Calculated properties

Within DFT (LDA), In9Ga3Se9TeS2 in P31m (remark: doubtful: it includes the strain energy of another functional's geometry) is found to have an energy of mixing from In3GaSe3S and In3GaSe3Te in the P3m1 structure of -4.429 meV/atom.